First-principles data

W-Pt compound WPt₃ [P4/mmm], on the lattice of WNi3 | r2SCAN meta-GGA | near-Fermi-level density of states (DOS, window half-width ≈ 0.2 eV): 0.521 states/eV per atom | mean Fermi velocity ⟨vF⟩: 6.758 10⁵ m/s
potassium barium iron arsenide (KBa₂Fe₆As₆) [C2/m] | DFT (PBE) | total magnetic moment per atom: 0.00 μB per atom
thallium manganese chloride (Tl₃MnCl₅) [I4/mcm] | DFT-LDA | maximum local spin moment: 4.260 μB
Rb2CoF4 [I4/mmm], no spin | AM05 | near-Fermi-level density of states (DOS, window half-width ≈ 0.4 eV): 0.919 states/eV per atom
Y-Au-In compound YAu₄In [Cmmm] | DFT-LDA | near-Fermi-level density of states (DOS, window half-width ≈ 0.2 eV): 0.465 states/eV per atom
Ir3Cu2Zn3 [Immm] | r2SCAN meta-GGA | ρ_calc: 14.15 g/cm3 | average nearest-neighbor distance ⟨dNN⟩: 2.534 Å | lattice constant a: 3.004 Å | unit-cell parameter b: 4.199 Å | unit-cell parameter c: 16.75 Å | average distance from the Ir site to its 14 nearest neighbors: 2.757 Å
Ga₄Al₃N₃As₄ [Imm2], +2% biaxial strain in the (010) plane | DFT (PBEsol) | cell volume per atom: 17.4 Å³/atom
indium gallium nitride (InGa₆N₇) [R3m] | r2SCAN meta-GGA | harmonic mean of the directional hole effective masses: 0.584 m0